Calculated properties

Formula & System & Functional & Remark & s-channel spin population in the atom's projector augmented-wave sphere [electrons] & n$_{p}$↑ − n$_{p}$↓ within the atomic PAW sphere [electrons] & l = 2 spin population in the atom's PAW augmentation sphere [electrons] \\
\hline
amorphous InGaZnO4 (cooled at 3 K/ps) & In atom (neighbours O at 2.13, 2.16, 2.18, 2.18 and 2.22 Å; nearest metal Ga at 3.10 Å; 2.36 Å from the defect) at an O vacancy (charge +1; the missing O was bonded to 3 In; nearest metals In at 1.8 Å, In at 2.3 Å, In at 2.4 Å, Ga at 2.9 Å and Ga at 3.5 Å) & HSE06 on r2SCAN geometries & a learned potential made the glass; it may ionize in a larger cell; this form is never the stable one in HSE06 & 0.008 & 0.004 & 0.002 \\